DFT results

Task: estimate the r2SCAN+D4 result for Rh2O3(II)-type diindium trioxide (remark: doubtful: it includes the strain energy of another functional's geometry).
Answer: E − E(Ia-3) 33.14 meV/atom